IrNi2Sb6 [P-31m], Co substituting for Ni, 1 in 6 by r2SCAN meta-GGA → density of states within about 0.4 eV of the Fermi energy 0.364 states/eV per atom